Be2CaP2 (P-3m1) / HSE06 / volume per atom: 15.9 A^3/atom
Ba2OSe (P4/nmm) / an optimally tuned hybrid (PBE-based) / tuned amount of Fock exchange in the short range: 38.5 % / ⟨r²⟩ − ⟨r⟩² of the Wannier function used for tuning: 2.84 Å²
B2CaS4 (I-4) / r2SCAN / ion-clamped dielectric constant (r²SCAN): 5.30
Sc2Si2Zn (P4/mbm) / r2SCAN / compression modulus: 102 GPa
As2BaMg2 (Pnma) / r2SCAN / density: 4.25 g/cc / decomposition energy (negative if stable): 37 meV per atom / cohesive energy: 3.36 eV atom⁻¹
BaCd2 (Fd-3m) / r2SCAN / volume per atom: 30.5 A^3/atom
Ca4Cl2Se3 (C2/m) / r2SCAN+rVV10 / formation energy: -2.44 eV atom⁻¹
GeLiNaS3 (P3_1) / r2SCAN+rVV10 / volume per atom: 22.4 A^3/atom